Calculated properties

compound & symmetry & method & result \\
\hline
scandium selenide (Sc$_{2}$Se$_{3}$) & P2$_{1}$/m & r2SCAN+rVV10 & pressure coefficient of the band gap dE_g/dP -79.0 meV/GPa; theoretical ∂E$_{g}$/∂(ln V) 3.71 eV; theoretical V(∂E$_{g}$^dir/∂V) 3.67 eV; B 47.0 GPa \\
AlVO3 & P1 & r2SCAN+U & pressure coefficient of the band gap dE_g/dP -10.2 meV/GPa; theoretical ∂E$_{g}$/∂(ln V) 1.69 eV; theoretical V(∂E$_{g}$^dir/∂V) 1.70 eV; logarithmic derivative of the magnetic moment with respect to volume 0.22; B 167 GPa \\
C$_{4}$H$_{14}$F$_{4}$N$_{2}$O$_{2}$V & P$\bar{1}$ & r2SCAN+rVV10 & pressure coefficient of the band gap dE_g/dP -40.6 meV/GPa; theoretical ∂E$_{g}$/∂(ln V) 1.15 eV; B 28.4 GPa \\
KZnB3O6 & P-1 & r2SCAN & pressure coefficient of the band gap dE_g/dP 120 meV/GPa; theoretical ∂E$_{g}$/∂(ln V) -3.89 eV; theoretical V(∂E$_{g}$^dir/∂V) -3.94 eV; B 32.4 GPa \\
ordered Mg$_{0.5}$Zn$_{0.5}$VO$_{3}$ & Cm & r2SCAN+U & pressure coefficient of the band gap dE_g/dP -7.1 meV/GPa; theoretical ∂E$_{g}$/∂(ln V) 0.66 eV; theoretical V(∂E$_{g}$^dir/∂V) 0.18 eV; logarithmic derivative of the magnetic moment with respect to volume 0.17; B 92.4 GPa \\
KB$_{21}$H$_{18}$ & C2 & r2SCAN & pressure coefficient of the band gap dE_g/dP -68.3 meV/GPa; theoretical ∂E$_{g}$/∂(ln V) 0.63 eV; theoretical V(∂E$_{g}$^dir/∂V) 0.58 eV; B 9.3 GPa \\
strontium bismuth zirconium oxide (SrBi$_{2}$ZrO$_{6}$) & R3 & r2SCAN & pressure coefficient of the band gap dE_g/dP -7.0 meV/GPa; theoretical ∂E$_{g}$/∂(ln V) 0.39 eV; theoretical V(∂E$_{g}$^dir/∂V) 1.16 eV; B 56.1 GPa \\
Cu(OH)F & P21/c & r2SCAN+rVV10 & pressure coefficient of the band gap dE_g/dP 5.0 meV/GPa; theoretical ∂E$_{g}$/∂(ln V) -0.42 eV; theoretical V(∂E$_{g}$^dir/∂V) -0.15 eV; logarithmic derivative of the magnetic moment with respect to volume 0.15; B 82.5 GPa \\
intermetallic RuAl$_{3}$ & P4$_{2}$/mnm & r2SCAN & pressure coefficient of the band gap dE_g/dP -32.3 meV/GPa; theoretical ∂E$_{g}$/∂(ln V) 3.87 eV; theoretical V(∂E$_{g}$^dir/∂V) 2.61 eV; B 120 GPa \\
TlNbOBr$_{4}$ & C2 & r2SCAN+rVV10 & pressure coefficient of the band gap dE_g/dP -123 meV/GPa; theoretical ∂E$_{g}$/∂(ln V) 2.37 eV; theoretical V(∂E$_{g}$^dir/∂V) 1.98 eV; B 19.3 GPa \\
copper iron oxide (Cu$_{2}$FeO$_{4}$) & Imma & r2SCAN+U & pressure coefficient of the band gap dE_g/dP -6.6 meV/GPa; theoretical ∂E$_{g}$/∂(ln V) 1.13 eV; theoretical V(∂E$_{g}$^dir/∂V) -0.63 eV; logarithmic derivative of the magnetic moment with respect to volume 0.08; B 171 GPa \\
yttrium sulfide (Y$_{2}$S$_{3}$) & C2/m & r2SCAN+rVV10 & pressure coefficient of the band gap dE_g/dP -65.4 meV/GPa; theoretical ∂E$_{g}$/∂(ln V) 3.49 eV; theoretical V(∂E$_{g}$^dir/∂V) 1.81 eV; B 53.3 GPa \\
strontium tin sulfide (Sr$_{2}$SnS$_{5}$) & P2$_{1}$2$_{1}$2 & r2SCAN & pressure coefficient of the band gap dE_g/dP 28.1 meV/GPa; theoretical ∂E$_{g}$/∂(ln V) -1.32 eV; theoretical V(∂E$_{g}$^dir/∂V) -1.35 eV; B 46.8 GPa \\
sodium magnesium hydride (Na$_{4}$Mg$_{3}$H$_{10}$) & I4/mmm & r2SCAN & pressure coefficient of the band gap dE_g/dP 16.9 meV/GPa; theoretical ∂E$_{g}$/∂(ln V) -0.61 eV; theoretical V(∂E$_{g}$^dir/∂V) -0.97 eV; B 36.2 GPa \\
thallium technetium chloride (Tl$_{2}$TcCl$_{6}$) & Fm$\bar{3}$m & r2SCAN+rVV10 & pressure coefficient of the band gap dE_g/dP -91.5 meV/GPa; theoretical ∂E$_{g}$/∂(ln V) 2.25 eV; theoretical V(∂E$_{g}$^dir/∂V) 1.31 eV; logarithmic derivative of the magnetic moment with respect to volume 0.11; B 24.6 GPa \\
yttrium copper palladium oxide (Y$_{2}$CuPdO$_{6}$) & P2$_{1}$/c & r2SCAN & pressure coefficient of the band gap dE_g/dP -5.1 meV/GPa; theoretical ∂E$_{g}$/∂(ln V) 0.94 eV; theoretical V(∂E$_{g}$^dir/∂V) 0.67 eV; logarithmic derivative of the magnetic moment with respect to volume 0.06; B 186 GPa \\
C10H9N3OS & P-1 & r2SCAN+rVV10 & pressure coefficient of the band gap dE_g/dP -19.2 meV/GPa; theoretical ∂E$_{g}$/∂(ln V) 0.20 eV; theoretical V(∂E$_{g}$^dir/∂V) 0.06 eV; B 10.4 GPa \\
yttrium zinc nickel oxide (Y$_{2}$ZnNiO$_{6}$) & R$\bar{3}$ & r2SCAN+U & pressure coefficient of the band gap dE_g/dP 4.0 meV/GPa; theoretical ∂E$_{g}$/∂(ln V) -0.67 eV; theoretical V(∂E$_{g}$^dir/∂V) -0.92 eV; B 168 GPa \\
magnesium aluminum tantalum nitride (Mg$_{2}$AlTaN$_{4}$) & Pmn2$_{1}$ & r2SCAN & pressure coefficient of the band gap dE_g/dP 15.9 meV/GPa; theoretical ∂E$_{g}$/∂(ln V) -2.36 eV; theoretical V(∂E$_{g}$^dir/∂V) -2.43 eV; B 148 GPa \\
barium palladium hydride (Ba$_{2}$PdH$_{4}$) & Pnma & r2SCAN & pressure coefficient of the band gap dE_g/dP 12.3 meV/GPa; theoretical ∂E$_{g}$/∂(ln V) -0.50 eV; theoretical V(∂E$_{g}$^dir/∂V) -0.03 eV; B 40.6 GPa \\
gold selenide (Au$_{2}$Se$_{3}$) & C2/c & r2SCAN+rVV10 & pressure coefficient of the band gap dE_g/dP 14.3 meV/GPa; theoretical ∂E$_{g}$/∂(ln V) -0.47 eV; theoretical V(∂E$_{g}$^dir/∂V) -0.17 eV; B 33.1 GPa \\
AgFeGe$_{2}$O$_{6}$ & C2/c & r2SCAN+U & pressure coefficient of the band gap dE_g/dP 0.6 meV/GPa; theoretical ∂E$_{g}$/∂(ln V) -0.06 eV; theoretical V(∂E$_{g}$^dir/∂V) 0.17 eV; logarithmic derivative of the magnetic moment with respect to volume 0.06; B 110 GPa \\
Na$_{3}$Sc(BO$_{3}$)$_{2}$ & P2$_{1}$/c & r2SCAN & pressure coefficient of the band gap dE_g/dP 125 meV/GPa; theoretical ∂E$_{g}$/∂(ln V) -7.83 eV; theoretical V(∂E$_{g}$^dir/∂V) -7.83 eV; B 62.8 GPa \\
ordered CaZr$_{0.5}$Ti$_{0.5}$GeO$_{5}$ & P$\bar{1}$ & r2SCAN & pressure coefficient of the band gap dE_g/dP 26.1 meV/GPa; theoretical ∂E$_{g}$/∂(ln V) -2.93 eV; theoretical V(∂E$_{g}$^dir/∂V) -3.05 eV; B 112 GPa \\
Mn$_{2}$(HPO$_{3}$)F$_{2}$ & Pnma & r2SCAN+U & pressure coefficient of the band gap dE_g/dP 20.6 meV/GPa; theoretical ∂E$_{g}$/∂(ln V) -1.30 eV; theoretical V(∂E$_{g}$^dir/∂V) -1.26 eV; logarithmic derivative of the magnetic moment with respect to volume 0.04; B 62.8 GPa \\
Na2Se2 & P63/mmc & r2SCAN+rVV10 & pressure coefficient of the band gap dE_g/dP -2.2 meV/GPa; theoretical ∂E$_{g}$/∂(ln V) 0.06 eV; theoretical V(∂E$_{g}$^dir/∂V) 0.06 eV; B 26.4 GPa \\
AgCuPO4 & I-4 & r2SCAN & pressure coefficient of the band gap dE_g/dP 15.9 meV/GPa; theoretical ∂E$_{g}$/∂(ln V) -0.83 eV; theoretical V(∂E$_{g}$^dir/∂V) -1.03 eV; logarithmic derivative of the magnetic moment with respect to volume 0.09; B 52.3 GPa \\
C10H16BrN3 & Cc & r2SCAN+rVV10 & pressure coefficient of the band gap dE_g/dP -82.2 meV/GPa; theoretical ∂E$_{g}$/∂(ln V) 0.87 eV; theoretical V(∂E$_{g}$^dir/∂V) 0.73 eV; B 10.6 GPa \\
Cs$_{2}$AgZn(SCN)$_{5}$ & Pmn2$_{1}$ & r2SCAN & pressure coefficient of the band gap dE_g/dP -231 meV/GPa; theoretical ∂E$_{g}$/∂(ln V) 2.73 eV; theoretical V(∂E$_{g}$^dir/∂V) 2.77 eV; B 11.8 GPa \\
GdFeO3-type BiMnO$_{3}$ & - & r2SCAN+U & pressure coefficient of the band gap dE_g/dP -41.8 meV/GPa; theoretical ∂E$_{g}$/∂(ln V) 6.22 eV; theoretical V(∂E$_{g}$^dir/∂V) 6.11 eV; logarithmic derivative of the magnetic moment with respect to volume 0.23; B 149 GPa \\
CsC$_{4}$O$_{3}$N$_{2}$H$_{4}$I & P$\bar{1}$ & r2SCAN & pressure coefficient of the band gap dE_g/dP 46.0 meV/GPa; theoretical ∂E$_{g}$/∂(ln V) -0.51 eV; theoretical V(∂E$_{g}$^dir/∂V) -0.32 eV; B 11.0 GPa \\
BaPd(SeO$_{3}$)$_{2}$ & C2/c & r2SCAN & pressure coefficient of the band gap dE_g/dP -5.3 meV/GPa; theoretical ∂E$_{g}$/∂(ln V) 0.19 eV; theoretical V(∂E$_{g}$^dir/∂V) 0.09 eV; B 35.4 GPa \\